DFT results

We ran HSE06 hybrid DFT on C2HfN4 (space group Pbcn) and found that its computed Eg is 3.79 eV.